Computed values

With r²SCAN, we obtain for TiMo₂B₂ (P4/mbm) an absorption of a small sphere in water (400 to 700 nm) of 10 μm²/μm³ and an absorption of a small sphere in water (700 to 1350 nm) of 3.7 μm²/μm³.

Calculations on Y₆Al₂CN (Fm3̄m) with r²SCAN yield a plasma frequency of 2.40 eV, a rms Fermi velocity of 4.17 ×10⁵ m/s and a resistivity times mean free path of 35.8 ×10⁻¹⁶ Ω m².

Calculations on Ce₃TiSb₅ (P6₃/mcm) with r²SCAN+rVV10 yield an energy of formation of -1.09 eV/atom.

With r²SCAN, we obtain for ZrTa₆C₃S₆ (C2/m) a states at the Fermi level per eV per atom of its element (Zr 4d) of 1.60, a states at the Fermi level per eV per atom of its element (Ta 5d) of 0.46, a states at the Fermi level per eV per atom of its element (C 2p) of 0.049 and a states at the Fermi level per eV per atom of its element (S 3p) of 0.085.

With r²SCAN+rVV10, we obtain for Tl₂ReOCl₅ (I4mm) an electron mass (in the ab plane) of 2.3 m_e and an electron mass (along c) of 2.1 m_e.

Calculations on AgScTe₂O₈ (Cmmm) with r²SCAN yield a states at the Fermi level per eV per atom of its element (Ag 4d) of 0.26, a states at the Fermi level per eV per atom of its element (Sc 3d) of 0.003, a states at the Fermi level per eV per atom of its element (Te 5s) of 0.004, a states at the Fermi level per eV per atom of its element (Te 5p) of 0.002 and a states at the Fermi level per eV per atom of its element (O 2p) of 0.020.

Calculations on Sr₂Pd₃PtAl₄ (P4̄m2) with r²SCAN yield an elastic constant (C11) of 130 GPa, an elastic constant (C12) of 58.9 GPa, an elastic constant (C13) of 77.7 GPa, an elastic constant (C33) of 110 GPa, an elastic constant (C44) of 34.1 GPa and an elastic constant (C66) of 10.3 GPa.

With r²SCAN+rVV10, we obtain for Ba₆As₂O (P2₁/c) a nearest neighbours (Ba–O) of 2.70 Å and a nearest neighbours (Ba–As) of 3.28 Å.